gas-phase dissociation CoCp(C2H4)⁻ → Co(C2H4)⁻ + Cp / ωB97M-V//ωB97X-D3(BJ) (remark: not checked against measurements; a ground state's spin is unsure; spin-contaminated) / dissociation energy D_0 4.09 eV
aluminum nitride, C atom occupying a N lattice site next to an O atom occupying a N lattice site, lowest-energy configuration for each charge state / DD-r2SCAN (remark: the pair may not be bound; not checked against measurements) / algebraically smallest eigenvalue of Pij, the elastic dipole tensor, in the +2 charge state with EF at the valence-band edge (positive if the crystal expands) -2.6 eV / median eigenvalue of Pij for q = +2 and EF = Ev (positive = lattice expansion) 3.4 eV / maximum principal elastic dipole, charge +2, EF − E_VBM = 0 (positive for expansion) 14.7 eV
gas-phase dissociative ionization e⁻ + W(O)Me → WMe + O⁺ + 2 e⁻ / ωB97M-V//ωB97X-D3(BJ) (remark: not checked against measurements) / Eth (thermochemical, 0 K) 21.06 eV
the gas-phase ion-pair formation e⁻ + Bi(vinyl)2 → Bi(vinyl)⁺ + C2H3⁻ + e⁻ / ωB97M-V//ωB97X-D3(BJ) (remark: not checked against measurements) / Eth (thermochemical, 0 K) 8.95 eV